Computed values

Compound & Symmetry & System & Method & Result \\
\hline
BaIr2 & P4332 & - & HSE & density of states within about 0.4 eV of the Fermi level 0.516 states/eV per atom \\
CoNiCu2 & P3m1, trigonal & aluminum atom occupying a nickel lattice site (next to 6 Cu and 6 Ni), Al doping level: 12.5% & r²SCAN & density of states within about 0.4 eV of the Fermi level 0.570 states/eV per atom; spin polarisation near the Fermi level -35.36 %; net spin moment of the cell 16.08 μB; largest spin moment on one atom 1.838 μB \\